HfMgK2O4 [C2/m], -2% uniaxial strain along [001] by DFT (PBE) -> mean atomic volume 13.9 Å^3/atom
Sn2CdPb3S6 [Cmmm], +1.5% biaxial strain in the (100) plane by MACE-MPA-0 (machine-learned potential) -> mean atomic volume 26.1 Å^3/atom
HfV3Si8 [Amm2], -1.5% uniaxial strain along [001] by DFT (PBEsol) -> lattice constant a 7.199 angstrom, length of lattice vector b 3.469 angstrom, c lattice constant 12.92 angstrom, ρ_calc 5.722 g/cm3, mean distance to the closest neighbouring atom 2.461 angstrom, smallest first-neighbour distance of hafnium 2.628 angstrom
InSb, -1.5% biaxial strain in the (001) plane by DFT (PBEsol) -> frequency of the lowest Γ-point optical mode (negative values denote imaginary frequencies) 177.8 cm^-1
SnCO4 [C2] by DFT (PBE) -> calculated E_gap 2.25 eV
ordered Cd0.25Zn0.75Te [P-43m] by Stillinger-Weber (force field) -> incompressibility 54 GPa
LiIr2Tl [P63/mmc] by SevenNet-l3i5 (machine-learned potential) (remark: without LO-TO splitting) -> highest optical phonon frequency at Γ 408 cm^-1
AlGa2InAs4 [Pm] by PBE+D3 -> mean atomic volume 24.6 Å^3/atom